DFT results

According to PBE0-D3(BJ) on r²SCAN+rVV10 geometries, one Ar atom in carbon-doped oxide (SiCOH) with two CH3 for every three Si (amorphous Si₂₇C₁₈O₄₅H₅₄ model) (bottleneck geometry for a single cell: centre to nearest atom of the empty glass 1.71 Å, shortest guest–glass separation Ar···H 2.58 Å) (remark: not checked against measurements; the glass is a bond-switching model) has a bottleneck energy of the easiest permeation path through the glass, relative to the permeant in vacuum of -0.02 eV and a diffusion barrier (highest point on the lowest-barrier path through the glass, relative to the lowest-energy site) of 0.16 eV.

According to PBE0-D3(BJ) on r²SCAN+rVV10 geometries, one CO2 molecule in carbon-bridged OSG (SiCOH) with bridging CH₂:O = 1:3 (model Si₃₂C₁₆O₄₈H₃₂) (site: one cell's bottleneck, ring: 8 Si, 2 C, 6 O, center to nearest atom of undisturbed glass: 1.58 Å, shortest contact: O–H 2.32 Å) (remark: not checked against measurements; the glass is a bond-switching model) has a bottleneck energy of the easiest permeation path through the glass, relative to the permeant in vacuum of 0.45 eV and a diffusion barrier (highest point on the lowest-barrier path through the glass, relative to the lowest-energy site) of 0.85 eV.

According to r²SCAN+rVV10, one CO molecule in low-density non-crystalline SiO₂ (one cell, at the bottleneck, ring composition Si10O10, d(center–nearest atom, pristine glass) = 2.86 Å, contact d_min(O···O) = 2.92 Å) (remark: not checked against measurements; the glass is a bond-switching model) has a bottleneck energy of the easiest permeation path through the glass, relative to the permeant in vacuum of -0.17 eV, a diffusion barrier (highest point on the lowest-barrier path through the glass, relative to the lowest-energy site) of 0.12 eV and a ZPE-corrected minus uncorrected permeation barrier of 0.02 eV.

According to rev-vdW-DF2 on r²SCAN+rVV10 geometries, one H2O molecule in OH-containing amorphous SiO₂ (OH/Si molar ratio 1/6, cell composition Si₃₆O₇₅H₆) (diffusion bottleneck of a single cell, in an Si7O7 ring, centered 2.25 Å from the closest atom of the guest-free glass, closest contact d(H–O) = 1.62 Å) (remark: not checked against measurements; the glass is a bond-switching model; a lower path may be missing) has a bottleneck energy of the easiest permeation path through the glass, relative to the permeant in vacuum of 0.41 eV and a diffusion barrier (highest point on the lowest-barrier path through the glass, relative to the lowest-energy site) of 1.23 eV.

According to rev-vdW-DF2 on r²SCAN+rVV10 geometries, one triplet O2 molecule in amorphous HfSiO4 (at one cell's bottleneck, in a ring of 1 Hf, 5 Si and 6 O atoms, centred 1.89 Å from the nearest atom of the undisturbed glass, closest contact O to O 2.37 Å) (remark: not checked against measurements; a learned potential made the glass; the search can miss sites where the gas takes an electron or reacts) has a bottleneck energy of the easiest permeation path through the glass, relative to the permeant in vacuum of 1.50 eV and a diffusion barrier (highest point on the lowest-barrier path through the glass, relative to the lowest-energy site) of 1.53 eV.

According to rev-vdW-DF2 on r²SCAN+rVV10 geometries, one NO molecule in phosphosilicate glass (P/Si molar ratio 0.125, simulated as Si₃₂P₄O₇₄) (at one cell's limiting aperture, a ring window of 9 Si, 1 P and 10 O atoms, centered 2.04 Å from the closest atom of the undeformed glass, nearest contact N–O 2.55 Å) (remark: not checked against measurements; the glass is a bond-switching model; the search can miss sites where the gas takes an electron or reacts) has a bottleneck energy of the easiest permeation path through the glass, relative to the permeant in vacuum of 0.72 eV and a diffusion barrier (highest point on the lowest-barrier path through the glass, relative to the lowest-energy site) of 0.96 eV.

According to r²SCAN+rVV10, one Ar atom in non-crystalline SiC hydrogenated to 42 at.% H (cell formula Si₄₀C₄₄H₆₀) (bottleneck geometry for a single cell: centre to nearest atom of the empty glass 0.98 Å, shortest guest–glass separation Ar···H 2.23 Å) (remark: not checked against measurements; the glass is a bond-switching model; the top is approximate, as no saddle converged) has a bottleneck energy of the easiest permeation path through the glass, relative to the permeant in vacuum of 2.52 eV, a diffusion barrier (highest point on the lowest-barrier path through the glass, relative to the lowest-energy site) of 2.51 eV and a ZPE-corrected minus uncorrected permeation barrier of 0.03 eV.

At the r²SCAN+rVV10 level, one NH3 molecule in a-SiCN:H (21 at.% H, Si₄₆N₃₂C₂₆H₂₈) (remark: not checked against measurements; the glass is a bond-switching model; for the intact gas, which may also react with the glass; in some cells one of the path's saddles is unconfirmed, so the barrier may be too low, or a lower path may be missing, or counted from a lower form of the glass) shows a median permeation barrier over 5 cells (highest point on the lowest-barrier path through the glass, relative to the free gas) of 1.86 eV, an activation energy for permeation with ZPE correction (peak of the most favourable route through the glass, measured from the free gas, median across 5 cells) of 2.01 eV, a median migration energy Em of 5 model cells (deepest site to the peak of the lowest-barrier path across the glass) of 2.45 eV and a ZPE-corrected diffusion barrier (highest point on the lowest-barrier path through the glass, relative to the most stable site, median of 5 cells) of 2.46 eV.